First-principles data

Calculations on interstitial O near the interface of monoclinic HfO2(001) on amorphous SiO2 (0.3 Å into the monoclinic HfO2 from interface 2, bonded to 2 O at charge +2, bonded to 2 Hf + 1 Si at charge -2) with DFT-r2SCAN (remark: one site in one model; one charge is only metastable; the defect moves or rebonds away from this site; its depth differs with its charge; the same calculation in HSE06 missed its lab check) yield a transition level above valence band of monoclinic HfO2 (+2/+1) of -0.22 eV.